{"compound": "clean Ge(100) surface with the p(2×2) buckled-dimer reconstruction", "system": "one impact of a neutral 15 eV Ar atom, θ_i = 0° from the normal, aim point 0.1 Å off the topmost Ge, impact parameter b = 0.10 Å (top Ge) and 1.87 Å (Ge, 1.6 Å deep), T_slab = 0 K, depth = 0 at the topmost host atom, positive downward", "method": "r2SCAN molecular dynamics", "remark": "one trajectory, not a mean", "kinetic energy of the projectile at t = 76.1 fs [eV]": 0.97}
{"compound": "HfO2(-111) (monoclinic, clean surface)", "system": "one impact of a neutral 50 eV Ne atom, perpendicular impact on a slab at 0 K, lateral offsets of 0.80 Å from O lying 1.2 Å below the uppermost host atom and 1.59 Å from Hf lying 1.2 Å below it, depth negative above that atom", "method": "r2SCAN molecular dynamics", "remark": "one trajectory, not a mean", "kinetic energy of the projectile at t = 16.7 fs [eV]": 18.74, "kinetic energy of the projectile at t = 22.2 fs [eV]": 20.05, "kinetic energy of the projectile at t = 93.9 fs [eV]": 0.46, "kinetic energy of the projectile at t = 212.1 fs [eV]": 1.09, "kinetic energy of the projectile at t = 327.9 fs [eV]": 0.68, "kinetic energy of the projectile at t = 513.9 fs [eV]": 0.24}
{"compound": "α-cristobalite SiO2(101) at 4.9 single silanols nm⁻² after addition of HCl (2.5 nm⁻²)", "system": "one impact of a neutral 25 eV Ar atom, incident along the normal, aimed at a point 0.1 Å from the highest Si atom, on a line that passes 1.16 Å from H 0.5 Å above the top and 0.81 Å from O 0.1 Å below the top, slab at 0 K, at the moment of the greatest force on the projectile", "method": "r2SCAN molecular dynamics", "remark": "the total energy wasn't well conserved; one trajectory, not a mean", "kinetic energy E_kin of the bombarding particle [eV]": 13.91}
{"compound": "Si(100)-(2×1), with one H on each dimer atom, after adding 5.1 HCl per nm²", "system": "one impact of a neutral 25 eV Ar atom, θ = 0°, impact point 0.1 Å from the uppermost Si atom, impact parameter 1.65 Å to an Cl at +1.1 Å and 0.10 Å to an Si at 0 Å relative to the top, T_s = 0 K, depth positive below the highest host atom, negative above", "method": "r2SCAN molecular dynamics", "remark": "one trajectory, not a mean", "kinetic energy of the projectile at t = 45.7 fs [eV]": 1.03, "kinetic energy of the projectile at t = 69.9 fs [eV]": 1.74, "kinetic energy of the projectile at t = 92.1 fs [eV]": 1.84}
{"compound": "NH2- and NH-containing a-Si3N4 in a rearranged atomic configuration", "system": "one impact of a neutral 25 eV He atom, perpendicular impact on a slab at 0 K, lateral offsets of 1.12 Å from N lying 4.2 Å below the uppermost host atom and 0.41 Å from Si lying 5.2 Å below it, depth negative above that atom", "method": "r2SCAN molecular dynamics", "remark": "the pseudopotentials make the closest collision's repulsion too low; one trajectory, not a mean; a learned potential made the glass", "kinetic energy of the projectile at t = 54.3 fs [eV]": 13.63}
{"compound": "Mo(110)-(2×1)-O, 0.5 ML O in threefold hollow sites", "system": "one impact of a neutral 50 eV Ar atom, 75° off-normal incidence, trajectory 1.77 Å from O sitting 1.1 Å above the top and 0.94 Å from O sitting 1.1 Å above the top, 0 K substrate, depths referenced to the uppermost host atom, positive downward, negative above it", "method": "r2SCAN molecular dynamics", "remark": "one trajectory, not a mean", "kinetic energy of the projectile at t = 25.9 fs [eV]": 49.95, "kinetic energy of the projectile at t = 30.1 fs [eV]": 49.66, "kinetic energy of the projectile at t = 60 fs [eV]": 47.53, "kinetic energy of the projectile at t = 71.3 fs [eV]": 42.31, "kinetic energy of the projectile at t = 86.7 fs [eV]": 43.37, "kinetic energy of the projectile at t = 122.5 fs [eV]": 43.66}